When CuAuSn (P4_2/mmc) is calculated with SevenNet-0 (machine-learned potential) (remark: doubtful: it relaxed to a cell whose proportions differ from the given one's by over 8%), the highest zone-centre vibration of the computed cell is 190.0 cm⁻¹.